DFT results

## amorphous Ga-Zn oxide (Ga:Zn = 1:2), Zn atom (neighbours O at 1.93, 1.94, 2.00 and 2.29 Å; nearest metal Zn at 2.91 Å; 1.99 Å from the defect) at an O vacancy (charge +1; the missing O was bonded to 1 Ga and 3 Zn; nearest metals Ga at 1.6 Å, Zn at 2.0 Å, Zn at 2.2 Å, Zn at 2.3 Å and Zn at 3.2 Å)
HSE06 on r2SCAN geometries results
remark: not checked against measurements; a learned potential made the glass; the isotropic part lacks core polarization; this form is never the stable one in HSE06
⁶⁷Zn isotropic hyperfine parameter A_iso: 27.3 MHz
⁶⁷Zn hyperfine coupling Axx (smallest-magnitude principal value): 23.4 MHz
principal ⁶⁷Zn HFCC (middle in magnitude): 24.6 MHz
zinc-67 principal hyperfine parameter A of largest magnitude: 33.9 MHz

## oxygen vacancy with incorporated fluorine near the interface between amorphous Al2O3 and the amorphous InGaZn4O7 beneath it, z = 0.7 Å into amorphous Al2O3, with z = 0 at interface 1
HSE results
remark: one site in one model
net spin magnetic moment in charge state +1: 0.00 μ_B
shortest bond distance from the F atom, to a neighbouring Al, charge state +1: 1.721 Å
IAO partial charge on F (charge state +1): -0.59 e

## NaCl (sodium chloride) (Fm-3m, cubic), brittle cleavage parallel to the (110) crystallographic plane, stepped cut, 5.60 × 7.92 Å cell
r2SCAN+rVV10 on r2SCAN geometries results
remark: not checked against measurements
Griffith work of fracture after relaxation (both fracture surfaces together, lowest-energy structure identified by r2SCAN): 0.818 J/m²

## Cu adatom on Ir(111)
RPBE results
remark: the same calculation in r2SCAN+rVV10 missed its lab check on metal adatoms
Ead, free-atom reference (negative for exothermic adsorption): -2.747 eV

## reaction Sc(Me-amd)2* → Sc(CH3NC(CH3)NCH2)(Me-amd)* + H* on Al/Sc-terminated Al3Sc(111), Me-amd: N,N'-dimethylacetamidinate
RPBE//rev-vdW-DF2 results
energy barrier for the surface reaction from the adsorbed initial state: 1.08 eV

## step in which adsorbed CH2CHC(O)CCHC and adsorbed O react to give adsorbed CHCHC(O)CCHC and adsorbed OH on Mo(110)
r2SCAN+rVV10//rev-vdW-DF2 results
remark: not checked against measurements
reaction energy at infinite separation of the adsorbed species: 0.55 eV

## V2AlC MAX phase (P63/mmc), r2SCAN structure
LAK + Boltzmann transport with a constant mean free path results
remark: not checked against measurements
three-axis average of the transverse orbital MR at a field-mean free path product of 100 T nm: 0.83 %
three-axis average of the transverse orbital MR at a field-mean free path product of 1000 T nm: 26 %
orbital LMR at B × MFP = 100 T nm (mean of three axes): 0.38 %
orbital LMR at B × MFP = 1000 T nm (mean of three axes): 10 %

## Ta4N3 (I4/mmm, tetragonal), Ni_Ta center, ordered alloy, lowest of the nonequivalent sites, rich conditions capped by the pure elements or the onset of spontaneous vacancies, other compounds excluded
RPBE on r2SCAN geometries results
remark: not checked against measurements
defect formation energy of dissolved Ni, Ta-rich chemical potentials, bulk Ni reference: 0.89 eV
defect formation energy of dissolved Ni, N-rich chemical potentials, bulk Ni reference: 0.81 eV

## polar orthorhombic (Pca21) HfO2 with Y on 12.5% of the cation sites and Nb on 12.5% of the cation sites, stress-free, one quasi-random Hf24Y4Nb4O64 cell, single domain, axis 1 the long one and 3 along the polarization as counted from fluorite
r2SCAN+rVV10 results
remark: not checked against measurements
stiffness tensor element c44: 90 GPa
stiffness tensor element c55: 87 GPa
stiffness tensor element c66: 129 GPa

## Fe3C-type Pd3Si, after r2SCAN structural relaxation, unit cell with c < a < b
PBEsol + Boltzmann transport with a constant mean free path results
remark: the same calculation in r2SCAN missed its lab check
ordinary Hall coefficient for B ∥ a and ωcτ ≪ 1 at 295 K (RH < 0 for electrons): 9.79 ×10⁻¹⁰ m³/C
normal Hall coefficient at 295 K (low field along b, negative for n-type conduction): -10.5 ×10⁻¹⁰ m³/C
low-field ordinary RH (295 K, H ∥ c): 5.45 ×10⁻¹⁰ m³/C
directionally averaged low-field Hall coefficient R0 at T = 295 K: 1.59 ×10⁻¹⁰ m³/C

## Cu (copper) (Fm-3m, cubic), Mn_Cu + H_i defect complex, supercell with 108 lattice sites
PBEsol on rescaled r2SCAN geometries results
remark: not checked against measurements
maximum binding energy among the configurations examined (attraction positive): 0.050 eV

## wurtzite-structure GaN containing 8.33 at.% magnesium and 8.33 at.% silicon relative to total cations, 0 GPa, Ga40Mg4Si4N48 quasirandom supercell, single configuration, one polar domain
HSE results
remark: not checked against measurements
stiffness tensor element c11: 356 GPa
stiffness tensor element c12: 130 GPa
stiffness tensor element c13: 97 GPa
stiffness tensor element c33: 378 GPa
stiffness tensor element c44: 98 GPa

## the aqueous reaction H3PO4 + Ga(OH)2(SbH2)(H2O) → P(O)(OH)2(OGa(OH)2(H2O)) + SbH3, undissociated molecules at 1 mol/L in pure water, no explicit solvent
ωB97M-V/C-PCM//B3LYP-D4 results
remark: checked against only a few measurements
reaction free energy at 25 °C: -40.6 kJ/mol

## Hf0.5Zr0.5O2:Mg (Pca2₁, 3.12% cation-site substitution, 1.56% of O sites vacant for charge balance), biaxially strained (-1%) (111) film, one Zr16Hf15MgO63 special quasi-random supercell, monodomain state, direction 1 the long axis and direction 3 the polar axis, with P measured from fluorite
r2SCAN+rVV10 results
remark: not checked against measurements
substrate-clamped piezoelectric constant d33,f in the out-of-plane direction: -2.47 pm/V

## OSG network (SiCOH) of composition Si27C18O45H54 with 1.5 silicon atoms per CH3 group, one Ne atom, min.-energy site, 1 cell, d(center–nearest atom) = 2.87 Å in pristine glass, min. contact d(Ne···H) = 2.90 Å
rev-vdW-DF2 on r2SCAN+rVV10 geometries results
remark: not checked against measurements; the glass is a bond-switching model
incorporation energy relative to the isolated gas species (negative if bound): -0.12 eV

## InGaZnO4 in the amorphous state, Ga atom (bonded to 4 O; 3.37 Å from the defect) (the higher in coupling of 2 such) at interstitial H (charge -1; as a hydroxyl; nearest metals Ga at 2.5 Å, Ga at 2.5 Å, Zn at 2.6 Å, Zn at 3.0 Å and In at 3.3 Å)
r²SCAN results
remark: such values missed their lab check; a learned potential made the glass; it may ionize in a larger cell; metals trap two of the electrons, and in HSE06 such forms are almost never as stable as charge +1; includes a lasting rearrangement of the glass
nuclear quadrupole coupling constant C_Q of ⁷¹Ga: 22.8 MHz
EFG tensor asymmetry: 0.68